| crystal | symmetry | case | experiment | functional | remark | E_f [eV per atom] |
|---|---|---|---|---|---|---|
| NbRh3 | P63/mmc | - | - | DFT (r2SCAN) | - | -0.57 |
| Sn3Cu7Pd2 | Imm2 | - | - | hybrid DFT (HSE06) | - | -0.22 |
| Zn4AuPt3 | P4/mmm | - | - | AM05 | doubtful: it includes the strain energy of another functional's geometry | -0.50 |
| lanthanum monophosphide | Pm-3m | - | LaP (NaCl type, Fm-3m): formation enthalpy = -1.57 eV/atom | RPA@r2SCAN | - | -1.22 |
| ordered Ag4Al1.5Ga1.5 | Pm | Pm order with 58% unlike pairs | - | DFT (r2SCAN) | - | 0.01 |
| samarium nickel oxide | Pm-3m | - | - | DFT-PBEsol | - | -2.04 |
| KTlPb2Br6 | R3 | - | - | hybrid DFT (HSE06) | - | -1.22 |
| ZnLu2Si | P4/mmm | - | - | DFT (r2SCAN) | - | -0.47 |